Q: What does r²SCAN with semicore states give for a Zn atom (bonded to 4 O at 1.87 to 2.07 Å) in non-crystalline In–Ga–Zn oxide with [In]:[Ga]:[Zn] = 1:4:1 (non-defective cell, melt-quench realization 1) (remark: such values missed their lab check; a learned potential made the glass)?
A: The nuclear quadrupole coupling constant C_Q of ⁶⁷Zn is 27.0 MHz.

Q: What does DD-PBE0 on HSE06 geometries give for an Ir(Ga) center in monoclinic IGZO (P2/m) (Ga and Zn ordered in rows, charge +3, spin 1/2, about Cs symmetry, nucleus: Ir with 5 O at 1.79 to 2.04 Å, part of the defect and with the most spin)?
A: The spin density integrated over the atom's Voronoi cell is 0.510 electrons.